DFT (r2SCAN) run on W on Pd's site in amorphous Pd78Cu6Si16, mean over sites (remark: this method missed its lab check; a learned potential made the glass; some hops differ from the host atom's; sites were chosen for an easy hop of the host's atom) finished: ΔQ relative to Pd self-diffusion (ΔEm − Eb, vacancy mechanism, Eb > 0 for attraction) = 0.28 eV
PBEsol on r2SCAN geometries run on Rh-for-Pd substitution in amorphous Pd80Si20, avg. over sites (remark: the same calculation in r2SCAN missed its lab check; a learned potential made the glass; other atoms move most in some hops; some hops don't start from their lowest state; some hops differ from the host atom's; only 2 sites gave a value; sites were chosen for an easy hop of the host's atom) finished: ΔQ relative to Pd self-diffusion (ΔEm − Eb, vacancy mechanism, Eb > 0 for attraction) = 0.09 eV
RPBE on r2SCAN geometries run on Ru on Pd's site in amorphous Pd80Si20, mean over sites (remark: the same calculation in r2SCAN missed its lab check; a learned potential made the glass; the electronic state varies in some hops; other atoms move most in some hops; some hops don't start from their lowest state; some hops differ from the host atom's; only 2 sites gave a value; sites were chosen for an easy hop of the host's atom) finished: ΔQ relative to Pd self-diffusion (ΔEm − Eb, vacancy mechanism, Eb > 0 for attraction) = 0.07 eV